Computed values

Calculations on a (11-20) slab of HfTaB<sub>4</sub> [P6/mmm] (film 9.3 angstroms in thickness) with HSE12s+SOC yield a density of states within about 0.2 eV of the Fermi level of 0.122 states/eV per atom.

Calculations on Ti<sub>2</sub>SbTe<sub>2</sub> [R-3m] with mBEEF yield a density of states within about 0.2 eV of the Fermi level of 0.580 states/eV per atom.

With optPBE-vdW, we obtain for a (001)-oriented film of ScZr<sub>8</sub> (thickness of about 9 Å, with substitution of the outermost Sc by Hf) a density of states within about 0.2 eV of the Fermi level of 1.997 states/eV per atom.

Calculations on the (110) surface of ZrAu2Al [Fm-3m] (4.6 Å film) with optPBE-vdW yield a density of states within about 0.2 eV of the Fermi level of 0.814 states/eV per atom.